Task: estimate the LDA result for a neutral gallium antisite on the palladium site (GaPd) in PdGa4Al in I4/mcm (24-atom cell, from the pure elements) (remark: doubtful: it includes the strain energy of another functional's geometry).
Answer: defect formation energy 2.46 eV

Task: estimate the PBEsol result for a neutral Ge vacancy (site 1 of 8) in Sn3SiGe4 in Cm (48-atom cell, from the pure elements) (remark: doubtful: a label or description may not fit the structure that was computed).
Answer: defect formation energy 2.40 eV

Q: What does PBEsol give for a neutral niobium-site vacancy (v_Nb) (site 2 of 5) in Nb14VSn in P4/mmm (32-atom cell, from the pure elements)?
A: The defect formation energy is 2.36 eV.

Q: What does PET-OMat-S (machine-learned potential) give for a neutral cobalt-site vacancy (VCo) (next to 6 Ag and 6 Co) in Co2Ag2Cu in R3m (35-atom cell, from the pure elements)?
A: The defect formation energy is 0.32 eV.

Task: estimate the r²SCAN+SOC result for a neutral rhodium antisite on the niobium site (RhNb) in NbRh2Zn in I4/mmm (32-atom cell, from the pure elements) (remark: doubtful: it includes the strain energy of another functional's geometry).
Answer: defect formation energy 1.48 eV

Q: What does PBEsol give for a neutral copper-site vacancy (VCu) in K3Cu3P2 in R-3m (32-atom cell, from the pure elements)?
A: The defect formation energy is 1.16 eV.

Q: What does LDA give for a neutral tellurium-site vacancy (VTe) (site 1 of 2) in La6GeP2Te3 in P-1 (36-atom cell, from the pure elements)?
A: The defect formation energy is 3.96 eV.

Task: estimate the mBEEF result for a neutral tellurium antisite on the cadmium site (TeCd) (next to 1 S and 3 Te) in Cd2Zn2STe3 in Pm (32-atom cell, from the pure elements) (remark: doubtful: it includes the strain energy of another functional's geometry).
Answer: defect formation energy 3.07 eV

Task: estimate the HSE06 result for a neutral Sc-on-Pt antisite in ScPtAl in Pnma (24-atom cell, from the pure elements) (remark: doubtful: it includes the strain energy of another functional's geometry).
Answer: defect formation energy 4.71 eV

Task: estimate the optB88-vdW result for a neutral nickel-site vacancy (VNi) (12-fold site) in Ni2Ge in P-62m (27-atom cell, Ge-rich) (remark: doubtful: it includes the strain energy of another functional's geometry).
Answer: defect formation energy -0.05 eV

Task: estimate the mBEEF result for a neutral indium-site vacancy (VIn) (11-fold site) in Zr2In9 in P-3 (33-atom cell, In-rich) (remark: doubtful: it includes the strain energy of another functional's geometry).
Answer: defect formation energy 0.45 eV

Q: What does HSE06 give for a neutral sulfur-site vacancy (VS) (site 2 of 2) in BaHf4S8 in R-3m (26-atom cell, from the pure elements) (remark: doubtful: it includes the strain energy of another functional's geometry)?
A: The defect formation energy is 4.40 eV.

Q: What does LDA give for a neutral Sb vacancy (next to 2 Ga and 2 In) in In4Ga2As3Sb3 in Pm (24-atom cell, from the pure elements) (remark: doubtful: it includes the strain energy of another functional's geometry)?
A: The defect formation energy is 2.35 eV.

Task: estimate the rVV10 result for a neutral Mo interstitial in WMo2VTe8 in P-6m2 (36-atom cell, from the pure elements).
Answer: defect formation energy 1.33 eV

Q: What does LDA give for a neutral Sn interstitial in SnSi2Ge3 in Cc (36-atom cell, from the pure elements) (remark: doubtful: it includes the strain energy of another functional's geometry)?
A: The defect formation energy is 3.25 eV.

Task: estimate the r²SCAN+D3(BJ) result for a neutral Mo vacancy (site 1 of 5) in WMo5Ir4Pt2 in Pmm2 (48-atom cell, from the pure elements).
Answer: defect formation energy 2.82 eV

Task: estimate the r²SCAN+rVV10 result for a neutral tin-site vacancy (VSn) (site 1 of 2) in Sn4PtSe10 in P-3m1 (45-atom cell, from the pure elements) (remark: doubtful: the cell's symmetry or starting geometry may have kept it from a lower structure).
Answer: defect formation energy 5.38 eV

Task: estimate the PBEsol result for neutral interstitial hydrogen (H_i) in La2Y3LuO9 in P3m1 (45-atom cell, from the pure elements).
Answer: defect formation energy 2.01 eV

Q: What does r2SCAN give for a neutral indium antisite on the chromium site (InCr) in AuInCr4S8 in F-43m (28-atom cell, from the pure elements)?
A: The defect formation energy is 1.16 eV.

Q: What does r2SCAN give for a neutral Ag-on-Pt antisite in PtAgCu3 in I4mm (25-atom cell, from the pure elements)?
A: The defect formation energy is 0.30 eV.

Task: estimate the r2SCAN result for a neutral gallium antisite on the indium site (GaIn) in In2Ga3As4Sb in I-4m2 (30-atom cell, from the pure elements).
Answer: defect formation energy -0.16 eV

Task: estimate the r²SCAN+D3(BJ) result for a neutral tin antisite on the hafnium site (SnHf) (site 1 of 4) in Hf4SnSe9Te in Cm (30-atom cell, from the pure elements).
Answer: defect formation energy 3.69 eV

Task: estimate the HSE06 result for a neutral germanium-site vacancy (VGe) (site 2 of 2) in La8Ge5Sb in I-4 (28-atom cell, from the pure elements) (remark: doubtful: it includes the strain energy of another functional's geometry).
Answer: defect formation energy 3.01 eV

Q: What does LDA give for a neutral As interstitial in HfZrTiPdNi3As4 in P1 (33-atom cell, from the pure elements) (remark: doubtful: it includes the strain energy of another functional's geometry)?
A: The defect formation energy is 1.30 eV.